a-InGaZnO4 model prepared by cooling at 270 K/ps, Zn atom (bonded to 4 O; 3.55 Å from the defect) at an O vacancy (charge +2; the missing O was bonded to 1 In and 2 Zn; nearest metals Zn at 2.6 Å, Zn at 2.7 Å, In at 3.1 Å, Zn at 3.5 Å and Ga at 3.6 Å) by HSE06 on r2SCAN geometries (remark: such values missed their lab check; a learned potential made the glass; includes a lasting rearrangement of the glass) -> nuclear quadrupole coupling constant C_Q of ⁶⁷Zn 24.4 MHz